Calculated properties

Al₄Sb₃As (space group P4̄3m), point defect C(As), chemically ordered alloy, elemental reservoirs (Δμi = 0 for all species); HSE06 (remark: not checked against measurements); formation energy with the Fermi level at midgap: 2.43 eV; q minimizing the formation energy E_f(q) at EF = Eg/2 above the VBM: -1 e; E_form at the VBM (q = 0): 3.00 eV; E_form at the VBM (q = -1): 3.14 eV
MoP (space group P6̄m2), isolated 3.02 nm thick (0001) slab, conduction along [11̄00] at 300 K, ordered array of 5.5 hydrogen adatoms per nm² on the upper face of 19 atomic layers ending in molybdenum on both sides; r2SCAN (remark: not checked against measurements); G_ball/W: 21.2 G₀/nm; G_ballistic/A: 0.544 ×10¹⁵ S/m²; bulk-normalized ballistic conductance per area: 0.917; σ/σ_bulk (same constant τ): 0.638; ballistic conductance relative to the clean film along the same crystal direction: 0.939
silicon–chlorine bond cleavage by HF in aqueous media on a halogen-etched silicon surface modeled as a Si(SiH₃)₃–Cl cluster, associative pathway, 6 additional explicit waters, etchant concentration 1 mol/L; LC-ωPBE-D3(BJ)/SMD//B3LYP-D4 (remark: this method missed its lab check; no saddle was found, so a constrained structure stands in for it); G_rel of the 1st TS (forming Si–F bond, 25 °C, zero at separated reactants): 32.0 kJ/mol; Gibbs energy of the Si–Cl cleavage transition state (TS2) at 25 °C measured from the reactants at infinite separation: 12.2 kJ/mol
Si0.5Ge0.5(100)-(2×1), with one Cl on each dimer atom, etch step (*Ge)(*Si)GeCl2 + HCl(g) → (*Ge)GeCl3 + *SiH (HCl breaking the Ge-Si back bond; once the site has reacted with 1 Cl2), at the Ge that starts bonded to Cl at 2.18, Cl at 2.27, Si at 2.44 and Ge at 2.52 Å, whose 2.44 Å bond breaks, 1.22 nm² cell; HSE06-D3(BJ)//r2SCAN+rVV10 (remark: not checked against measurements; includes the strain of a crowded layer; one random arrangement of the alloy); E_ads = E(surface + reactant) − E(surface) − E(reactant): -0.19 eV; energy of reaction (infinitely separated reactants to product): 0.19 eV
the reaction SiH4* → SiH3* + H* on Si-terminated CoSi2(111) precovered with 3.4 (EtCp) per nm², 1.49 nm² cell; harmonic transition-state theory on rev-vdW-DF2 (remark: this method missed its lab check on clean surfaces' barriers; the layer has a lower arrangement that the search missed; the barrier may be too high, as the path starts above the reactants' lowest state; DFT didn't follow the whole path); log₁₀ of the forward rate constant kf (s⁻¹) at 200 °C: 0.8; log₁₀ of the forward rate constant kf (s⁻¹) at 300 °C: 2.6; log₁₀ of the forward rate constant kf (s⁻¹) at 400 °C: 3.8; log10 of the reactive sticking probability at 300 °C, assuming no blocking by the layer: -9.5
Si(111) surface with each topmost Si atom bonded to one H atom, etch step (*Si)GeH2(OH) + H(g) → *Si• + GeH3(OH)(g) (H• breaking the last Ge-Si back bond, from the Ge side), A_cell = 1.15 nm²; HSE06-D3(BJ)//r2SCAN+rVV10 with a CCSD(T) cluster correction (remark: this method missed its lab check on barriers; a lower path may exist; for an etchant aimed at that atom, though a free one may go elsewhere; semilocal DFT tends to lower or remove radicals' barriers); ΔE‡ relative to the adsorbed reactants: 0.27 eV; E(TS) − E(separated reactants): 0.27 eV; reverse activation energy relative to the adsorbed products: 1.31 eV; overall barrier height (greatest energy of any state above any preceding one, desorption steps included): 0.28 eV
perovskite-type SrHfO₃ co-doped on the Sr sublattice with 1 La and 1 Na per 8 formula units, Pm-symmetry configuration, lowest in energy of those found, stress σ = 0, pseudocubic directions with c ≥ b ≥ a; PBEsol (remark: the same calculation in PBEsol on the r2SCAN+rVV10 structure missed its lab check); a-axis high-frequency permittivity ε∞: 4.44; clamped-ion permittivity along the b axis: 4.47; ε∞ along c: 4.47
hydroxylated α-Al2O3(0001), with 15.3 bridging OH per nm², surface O atom (bonded to 2 Al, and to Ga of the adsorbate; accepting an H bond from O; level with the adsorbate-free surface's top heavy atom) beside the adsorbed product of the step O-H* + GaMe3 → O-GaMe2* + CH4, coverage 0.73 per nm²; r2SCAN ΔSCF on r2SCAN+rVV10 geometries (remark: its lab check passed, but had no case like this; the product may have lower forms); O 1s binding energy shift relative to the substrate peak: -0.47 eV; O 1s CLS in the initial-state approximation, relative to the substrate peak: -0.52 eV; O 1s final-state shift vs. the substrate line: 0.05 eV
rutile GeO₂, F(O)-As(Ge) associate, charge +1, spin 1/2, about Cs symmetry, nucleus: As with 5 O at 1.78 to 1.94 Å, part of the defect and with the most spin; DD-PBE0 on HSE06 geometries (remark: this charge is never the stable one); ⁷⁵As NQCC: -62.2 MHz; local spin population from Voronoi analysis: 0.338 electrons
hydroxylated (1̄11) surface of monoclinic HfO₂, bearing 2.3 terminal and 2.3 bridging OH groups per square nanometre, reaction O-Zr(C5H5)(NMe2)2* + H2O → O-Zr(C5H5)(NMe2)(OH)* + HNMe2 (co-reactant's ligand exchange; following O-H* + ZrCp(NMe2)3 → O-Zr(C5H5)(NMe2)2* + HNMe2; the grafted Zr is bonded to two O of the surface), in-plane supercell area 1.31 nm²; transition-state theory on rev-vdW-DF2//r2SCAN+rVV10 (remark: r2SCAN+rVV10 missed its lab check on barriers; a higher saddle may lie on the way; the barrier may be largely the molecule's release from another site); log10(rate/s⁻¹) per free site from the gas at 1 Torr, 300 °C: -5.8; log10(rate/s⁻¹) per free site from the gas at 1 Torr, 400 °C: -4.7; log10 of the rate coefficient in s⁻¹ for crossing the barrier out of the adsorbed state at 100 °C: -13.1; log10 of the rate coefficient in s⁻¹ for crossing the barrier out of the adsorbed state at 200 °C: -7.7; log10 of the rate coefficient in s⁻¹ for crossing the barrier out of the adsorbed state at 300 °C: -4.1; log10 of the rate coefficient in s⁻¹ for crossing the barrier out of the adsorbed state at 400 °C: -1.6
amorphous Ga-Zn-O with Ga:Zn = 5:1, O atom (neighbours Ga at 1.89 Å (which has 4 O), Ga at 1.93 Å (4 O), Ga at 2.07 Å (4 O); 3.15 Å from the defect) at an O vacancy (charge +2; the missing O was bonded to 2 Ga and 2 Zn; nearest metals Ga at 2.2 Å, Ga at 2.4 Å, Zn at 2.5 Å, Zn at 2.8 Å and Ga at 3.4 Å); r2SCAN with half a core hole (remark: such values missed their lab check; a learned potential made the glass); O K-edge XAS onset shift vs. the same atom in the defect-free structure: -0.04 eV; O K-edge absorption centroid shift relative to the same atom without the defect: 0.16 eV
monoclinic ZrO₂ (space group P2₁/c), Hᵢ-Ca(Zr) associate, charge 0, spin 1/2, about C1 symmetry, nucleus: Zr with 7 O at 2.09 to 2.17 Å, 2.09 Å from the atom with the most spin; r2SCAN on HSE06 geometries (remark: this charge is never the stable one; the isotropic part lacks core polarization; in a test radical the isotropic part was over 25% off the all-electron value); ⁹¹Zr dipolar hyperfine term T (A∥ = a_iso + 2T): -0.69 MHz
amorphous 2:3:1 indium-gallium-zinc oxide, O atom (bonded to 2 In, 1 Ga and 1 Zn; 3.01 Å from the defect) at interstitial H (charge +1; as a hydroxyl; nearest metals Ga at 2.5 Å, In at 2.6 Å, In at 2.8 Å, In at 2.8 Å and In at 3.1 Å); LAK on r2SCAN geometries (remark: such values missed their lab check; a learned potential made the glass); ¹⁷O quadrupolar coupling constant C_Q: 2.67 MHz
wurtzite AlN with Ca on 16.7% of the cation sites and Si on 16.7% of the cation sites, (0001) film at 0% biaxial strain, one quasi-random Al32Ca8Si8N48 cell, uniform polarization reversal through the layered hexagonal structure; PBEsol (remark: the same calculation in r2SCAN+rVV10 missed its lab check; real films switch at far lower fields); homogeneous-switching coercive field from the path's steepest slope, forward: 37.7 MV/cm; Ec (intrinsic, max. path slope, backward): 40.0 MV/cm
dangling bond of As3≡Ga• type near the In₀.₅Ga₀.₅As(110)/Al₂O₃ interface, 0.8 Å into the In0.5Ga0.5As from interface 2, the lower (110) face of In0.5Ga0.5As against Al2O3, total charge 0, reaction: Ga• + H2 → Ga-H + H; r2SCAN (remark: one path at one site in one model; the released atom ends up bonded, not free; may include a change elsewhere in the stack; the products have a lower arrangement; only H's modes are counted; not checked against measurements); change in forward barrier height due to zero-point energy, for hydrogen: -0.075 eV; forward-barrier shift from zero-point motion with deuterium: -0.053 eV; ZPE(transition state) − ZPE(final state) for hydrogen: -0.109 eV; zero-point contribution to the barrier of the back reaction with deuterium: -0.077 eV; reaction ZPE change, products minus reactants, with ¹H: 0.034 eV; difference in zero-point energy between products and reactants, with deuterium: 0.024 eV
reaction Si2H6* → 2 SiH3* on Ni/Si-terminated NiSi(111) precovered with 1.9 dmap per nm², 1.54 nm² cell, dmap: 1-dimethylamino-2-propoxide; RPBE//rev-vdW-DF2 (remark: the layer has a lower arrangement that the search missed; the clean surface's cell may differ in width); transition-state energy relative to that on the clean surface, both referenced to the gas phase: 0.09 eV